First-principles data

* non-polar orthorhombic (Pbcn) HfO2 with Al on 12.5% of the cation sites and compensating vacancies on 3.12% of the O sites, with the dopants clustered on neighbouring sites, stress-free, Hf28Al4O62 cell: r2SCAN+rVV10 ECN of Al 4.5, mean bond length of aluminum atoms 1.851 Å, ECN of Hf 5.8, mean bond length of hafnium atoms 2.078 Å, ECN of O 2.8, mean bond length of oxygen atoms 2.043 Å
* centrosymmetric orthorhombic (Pbcn) HfO2 with Al dopants on 6.25% and Nb dopants on 6.25% of the metal sites, stress-free, one quasi-random Hf28Al2Nb2O64 cell: r2SCAN+rVV10 ECN of Al 5.8, mean bond length of aluminum atoms 1.953 Å, ECN of Hf 5.8, mean bond length of hafnium atoms 2.077 Å, ECN of Nb 5.6, mean bond length of niobium atoms 1.981 Å
* Zn and V co-doped wurtzite AlN (25% and 12.5% of cation sites, respectively), stress-free, one quasi-random Al30Zn12V6N48 cell: r2SCAN+rVV10 ECN of Al 3.9, mean bond length of aluminum atoms 1.887 Å, ECN of V 3.9, mean bond length of vanadium atoms 1.823 Å, ECN of Zn 3.8, mean bond length of zinc atoms 2.002 Å
* wurtzite AlN with In on 33.3% of the cation sites, (0001) film at +1% biaxial strain, one quasi-random Al32In16N48 cell: r2SCAN+rVV10 ECN of Al 4.0, mean bond length of aluminum atoms 1.918 Å, ECN of In 4.0, mean bond length of indium atoms 2.137 Å, ECN of N 3.7, mean bond length of nitrogen atoms 1.960 Å
* lanthanum-doped wurtzite Al0.75Sc0.25N (16.7% of cation sites), (0001) film at +1% biaxial strain, one quasi-random Al28Sc12La8N48 cell: r2SCAN+rVV10 ECN of Al 3.9, mean bond length of aluminum atoms 1.929 Å, ECN of La 4.1, mean bond length of lanthanum atoms 2.352 Å, ECN of Sc 4.0, mean bond length of scandium atoms 2.114 Å
* zinc-blende-type Al0.75Sc0.25N alloyed with Lu at a cation fraction of 8.33%, stress-free, one quasi-random Al32Sc12Lu4N48 cell: r2SCAN+rVV10 ECN of Al 4.0, mean bond length of aluminum atoms 1.915 Å, ECN of Sc 4.0, mean bond length of scandium atoms 2.072 Å, ECN of Lu 4.0, mean bond length of lutetium atoms 2.147 Å
* lanthanum-doped wurtzite Al0.75Sc0.25N (16.7% of cation sites), stress-free, one quasi-random Al28Sc12La8N48 cell: r2SCAN+rVV10 ECN of Al 3.9, mean bond length of aluminum atoms 1.923 Å, ECN of La 4.1, mean bond length of lanthanum atoms 2.344 Å, ECN of Sc 4.0, mean bond length of scandium atoms 2.107 Å
* Ca and Zr co-doped wurtzite AlN (12.5% and 12.5% of cation sites, respectively), stress-free, one quasi-random Al36Ca6Zr6N48 cell: r2SCAN+rVV10 ECN of Al 3.9, mean bond length of aluminum atoms 1.906 Å, ECN of Zr 4.0, mean bond length of zirconium atoms 2.070 Å, ECN of Ca 4.0, mean bond length of calcium atoms 2.265 Å